Cs4BiPO5 (space group Cm, No. 8)
functional: r²SCAN
strong optical absorption onset E_onset at 10 μm⁻¹: 2.215 eV
reflectance at 589 nm: 18.37 %
real part of the complex refractive index at 589 nm: 2.490
optical extinction coefficient at a wavelength of 589 nm: 0.150
real part of the complex refractive index at 193 nm: 1.894
optical extinction coefficient at a wavelength of 193 nm: 0.739

ScTi2In3 (space group Cmmm, No. 65)
functional: PET-MAD-S 1.6 (machine-learned potential)
V/N: 20.1 Å³ per atom

Zr5MoCu2 (space group I4/mmm, No. 139)
functional: GGA-PBEsol
DOS within ~0.2 eV of E_F: 1.120 states/eV per atom

IrCuAl2 (space group Cmme, No. 67), -0.8% axial strain in the [010] direction
functional: GGA-PBEsol
DOS within ~0.2 eV of E_F: 0.084 states/eV per atom
energy relative to the unstrained structure: 0.800 meV atom⁻¹
applied uniaxial stress (σ > 0 for tension): -2.445 GPa

Ca2Au3Ga (space group R-3m, No. 166)
functional: HSE
DOS within ~0.2 eV of E_F: 0.399 states/eV per atom

KFeO6I (space group P312), at 5 GPa
functional: B1WC
calculated band gap E_g: 2.59 eV

ordered LaP0.25Sb0.25As0.5 (space group Cmmm, No. 65), -1.5% (001) biaxial strain
functional: CHGNet 0.3.0 (machine-learned potential)
energy relative to the unstrained structure: 2.576 meV atom⁻¹
mean biaxial stress (tension positive): -0.957 GPa

ordered Sc2Te0.75Se2.25 (space group C2, No. 5)
functional: HSE
lattice constant a: 11.11 Å
lattice constant b: 7.867 Å
c: 12.94 Å
ρ_calc: 4.705 g/cm^3
mean nearest-neighbour distance: 2.709 Å
lattice parameter β (conventional cell): 114.9 degrees

La2FeNiO6 (space group R-3, No. 148)
functional: r²SCAN
remark: doubtful: the run may have ended in a false, metastable or unconverged electronic or spin state
DOS within ~0.2 eV of E_F: 0.471 states/eV per atom
spin polarization around the Fermi energy: -99.88 %
largest local magnetic moment (spin contribution): 2.103 μ_B

CaAg2Si2 (space group I4/mmm)
functional: GGA-PBEsol
calculated band gap E_g: 0.00 eV

MgGeP2 (space group I-42d, No. 122), +1% (001) biaxial strain
functional: GGA-PBEsol
electron effective mass: 0.36 mₑ

TaPd6Zn (space group P4/mmm, No. 123), at 9 GPa
functional: HSE
remark: doubtful
DOS within ~0.2 eV of E_F: 0.227 states/eV per atom